{"compound": "AlGa6N8Sc", "space_group": "P-42m", "method": "GFN1-xTB (tight binding)", "bulk modulus B0 [GPa]": 102}
{"compound": "GaNbPd", "space_group": "I4mm", "method": "SevenNet-l3i5 (machine-learned potential)", "bulk modulus B0 [GPa]": 141}
{"compound": "Cu7Ru", "space_group": "P4/mmm", "method": "DFT-PBEsol", "bulk modulus B0 [GPa]": 184}
{"compound": "half-Heusler AlGeLi", "method": "DFT (LDA)", "bulk modulus B0 [GPa]": 65}
{"compound": "Ag2BaHfS2Se2", "space_group": "C2", "method": "PET-OMat-S+D3(BJ) (machine-learned potential)", "bulk modulus B0 [GPa]": 35}
{"compound": "Mg3Pt2Cu", "space_group": "P4/mmm", "method": "DFT-PBEsol", "bulk modulus B0 [GPa]": 108}
{"compound": "Hg5SeTe4", "space_group": "R3m", "method": "DFT-PBEsol", "bulk modulus B0 [GPa]": 43}
{"compound": "Ir2InSn", "space_group": "P4/mmm", "method": "DFT-PBEsol", "bulk modulus B0 [GPa]": 199}
{"compound": "Zr2Nb5", "space_group": "R-3m", "method": "DFT-PBEsol", "bulk modulus B0 [GPa]": 145}
{"compound": "AgCuGeHgSe4", "space_group": "I-4", "method": "PET-OMAD-S (machine-learned potential)", "bulk modulus B0 [GPa]": 58}
{"compound": "Al3Ga5P8", "space_group": "P3m1", "method": "DFT-PBEsol", "bulk modulus B0 [GPa]": 86}
{"compound": "Al2IrRh", "space_group": "Fm-3m", "method": "DFT (LDA)", "bulk modulus B0 [GPa]": 242}
{"compound": "Ti3S2O4", "space_group": "C2/m", "method": "rVV10", "bulk modulus B0 [GPa]": 49}
{"compound": "Sn6SiO8", "space_group": "F-43m", "method": "rVV10", "bulk modulus B0 [GPa]": 41}
{"compound": "AsLaSSr", "space_group": "R3m", "method": "DFT-PBEsol", "bulk modulus B0 [GPa]": 58}
{"compound": "AgSSeY", "space_group": "P21", "method": "DFT-PBEsol", "bulk modulus B0 [GPa]": 64}